Calculated properties

* Ir₂S₃ (space group Pbcn): r²SCAN net magnetic moment μ 0.00 μB/atom
* SrCrMoS₄ (space group Pm): r²SCAN+rVV10 mh* along the heaviest direction 1.56 m_0, energy separation to the next band at the valence band maximum 0.71 eV, smallest splitting between the lowest and next conduction bands near the conduction band minimum 0.10 eV, smallest energy separation to the next band among states near the valence band maximum 0.55 eV
* Ba₂Sr₂Bi (space group I4/mmm): a learned potential, on a structure that the potential relaxed and DFT didn't mean atomic volume of the structure optimised with a machine-learned potential and not with DFT 49.44 Å³/atom, formation energy from a machine-learning potential on its own relaxed structure without DFT relaxation -0.466 eV atom⁻¹, MLP-predicted formation energy with respect to competing phases for a structure relaxed by the MLP only, without DFT 106 meV/atom
* B2 FeCo (space group Pm-3m): r²SCAN largest local moment 3.09 μ_B, magnetization 2.46 T, Fermi-level spin polarization magnitude 18 %, E(lowest non-FM order) − E(FM) 339 meV per magnetic atom; vs experiment: ordered moment 3 μB (CuZn type, for Fe, ordered state), saturation magnetisation 2.433 T (wairauite)
* Hf₂V₃Os (space group R3̄m): r²SCAN formation energy per atom -0.39 eV atom⁻¹
* Sb₂S₂BrCl (space group Pmc2₁): HSE06+D3 computed Eg (direct) 2.53 eV, density 4.76 g cm⁻³, signed distance to the hull of all other phases (positive above) 1 meV/atom
* La₄Yb (space group R3̄m): LDA atomic volume 31.6 Å³/atom
* AgMnIO₆ (space group P312): r²SCAN+U, averaged at 300 K average hole effective mass 1.41 m_0